Task: estimate the PBEsol result for Cr5P4I4 (P3m1) (+3% biaxial strain in the (0001) plane, other dimensions held).
Answer: average DOS within approximately ±0.4 eV of the Fermi level 0.322 states/eV per atom, spin polarisation near the Fermi level 46.02 %, largest atomic spin magnetic moment 2.607 μB, E(ε) − E(0) 15.96 meV/atom and average of the two in-plane principal stresses (tension taken as positive) 3.757 GPa

Q: What does PBE+D3(BJ) give for AlB₂Sb₃ (P3m1, trigonal)?
A: The average DOS within approximately ±0.4 eV of the Fermi level is 0.401 states/eV per atom.

Task: estimate the r²SCAN+rVV10 result for W₂Ti₂S₇Se (Pm, monoclinic).
Answer: average DOS within approximately ±0.4 eV of the Fermi level 0.436 states/eV per atom

Task: estimate the LDA result for the yttrium barium copper oxide YBa₂Cu₃O₇ (Pmmm, orthorhombic).
Answer: average DOS within approximately ±0.4 eV of the Fermi level 0.348 states/eV per atom

Q: What does PBE give for HfW₃S₄O₄ (Cmmm, orthorhombic) (-0.75% (001) biaxial strain)?
A: The average DOS within approximately ±0.4 eV of the Fermi level is 0.414 states/eV per atom, the E(ε) − E(0) is 1.866 meV/atom and the average of the two in-plane principal stresses (tension taken as positive) is -2.482 GPa.

Task: estimate the PBEsol result for the Pt-Cu-Al compound PtCu₃Al₈ (C222, orthorhombic).
Answer: average DOS within approximately ±0.4 eV of the Fermi level 0.370 states/eV per atom

Q: What does r2SCAN give for Ti₄Co₇Ge₃Si₃ (R3m, rhombohedral) (remark: doubtful: the average over energy may be far from the value at the Fermi level itself, and can even change the other way)?
A: The average DOS within approximately ±0.4 eV of the Fermi level is 0.717 states/eV per atom.

Q: What does r2SCAN give for CsCl-type MnHg (Pm3̄m, cubic)?
A: The average DOS within approximately ±0.4 eV of the Fermi level is 0.462 states/eV per atom and the largest atomic spin magnetic moment is 4.154 μB.
In experiments on MnHg (Pm-3m), the ordered moment is 3.9 μB (for Mn, neutron diffraction).

Q: What does PBEsol give for the Fe-Co-Ni compound Fe₇Co₆Ni (P2/m, monoclinic) (+1% (001) biaxial strain)?
A: The average DOS within approximately ±0.4 eV of the Fermi level is 0.853 states/eV per atom, the spin polarisation near the Fermi level is -64.46 % and the largest atomic spin magnetic moment is 2.790 μB.

Q: What does PW91 give for W₂Ti₂C₃Si (P3̄m1, trigonal)?
A: The average DOS within approximately ±0.4 eV of the Fermi level is 0.397 states/eV per atom.

Q: What does PBEsol give for the Ru-Ir compound Ru₄Ir₃ (P3m1, trigonal) (at a pressure of 12 GPa)?
A: The average DOS within approximately ±0.4 eV of the Fermi level is 0.827 states/eV per atom.

Task: estimate the PBE+D3(BJ) result for the tantalum tungsten molybdenum selenide TaWMo₂Se₈ (Pmm2, orthorhombic) (+2.25% equibiaxial strain in (010), other strain components zero).
Answer: average DOS within approximately ±0.4 eV of the Fermi level 0.249 states/eV per atom, E(ε) − E(0) 13.23 meV/atom and average of the two in-plane principal stresses (tension taken as positive) 4.602 GPa

Q: What does GFN1-xTB (tight binding) give for GeSi₉C₂ (P3m1, trigonal) (+1.5% (0001) biaxial strain)?
A: The average DOS within approximately ±0.4 eV of the Fermi level is 0.068 states/eV per atom, the E(ε) − E(0) is 4.718 meV/atom and the average of the two in-plane principal stresses (tension taken as positive) is 2.776 GPa.

Task: estimate the LDA (VWN) result for the cobalt platinum nickel silicide CoPt₂Ni₃Si₆ (P4mm, tetragonal) (+1% equibiaxial strain in (001), other strain components zero).
Answer: average DOS within approximately ±0.4 eV of the Fermi level 0.294 states/eV per atom

Q: What does PBE give for NbWV2O8 (P2/m) (-1.5% uniaxial strain along [100])?
A: The average DOS within approximately ±0.4 eV of the Fermi level is 0.501 states/eV per atom, the spin polarisation near the Fermi level is 69.83 %, the largest atomic spin magnetic moment is 1.634 μB, the E(ε) − E(0) is 1.212 meV/atom and the stress along the uniaxial loading direction (positive for tension) is -2.172 GPa.

Q: What does PBEsol give for the tantalum tungsten molybdenum carbide TaW₂Mo₂C₅ (P6̄m2, hexagonal) (P6̄m2 chemical order, 7% hetero-pairs)?
A: The average DOS within approximately ±0.4 eV of the Fermi level is 0.296 states/eV per atom and the energy difference ΔE with respect to the P3m1 arrangement having 20% dissimilar-atom pairs is -0.291 meV/atom.

Q: What does r²SCAN+rVV10 give for Ge₃Bi₂Te₆ (R3m, rhombohedral) (+1% equibiaxial strain in (0001), other strain components zero)?
A: The average DOS within approximately ±0.4 eV of the Fermi level is 0.230 states/eV per atom, the E(ε) − E(0) is 1.576 meV/atom and the average of the two in-plane principal stresses (tension taken as positive) is 0.906 GPa.

Q: What does PBEsol give for the tantalum phosphide Ta₅P₆ (P6₃/mcm, hexagonal) (+1.5% (101̄0) biaxial strain)?
A: The average DOS within approximately ±0.4 eV of the Fermi level is 0.417 states/eV per atom, the E(ε) − E(0) is 5.780 meV/atom and the average of the two in-plane principal stresses (tension taken as positive) is 3.779 GPa.

Task: estimate the PBEsol result for the nickel mercury fluoride NiHgF₃ (Pm3̄m, cubic) (antiferromagnetic order between adjacent (001) planes) (remark: doubtful).
Answer: average DOS within approximately ±0.4 eV of the Fermi level 0.514 states/eV per atom

Q: What does r2SCAN give for the rhodium platinum boride Rh₅PtB₆ (R32, rhombohedral) (-0.5% (0001) biaxial strain) (remark: doubtful)?
A: The average DOS within approximately ±0.4 eV of the Fermi level is 0.221 states/eV per atom.

Q: What does r²SCAN+rVV10 give for Pb₈C₇Ge (P3m1, trigonal)?
A: The average DOS within approximately ±0.4 eV of the Fermi level is 0.208 states/eV per atom.

Q: What does PBEsol give for Ti2NbVSi8 (C222) (+4.5% shear strain between [010] and [100])?
A: The average DOS within approximately ±0.4 eV of the Fermi level is 0.319 states/eV per atom, the E(ε) − E(0) is 8.146 meV/atom and the shear stress σ_s is 4.259 GPa.

Q: What does PBEsol give for GaB₁₂C₂ (R3̄m, rhombohedral) ([0001] axis strained uniaxially by -2.4%) (remark: doubtful: the average over energy may be far from the value at the Fermi level itself, and can even change the other way)?
A: The average DOS within approximately ±0.4 eV of the Fermi level is 0.124 states/eV per atom.

Task: estimate the rSCAN result for TiNb3C2N2 (P3m1).
Answer: average DOS within approximately ±0.4 eV of the Fermi level 0.484 states/eV per atom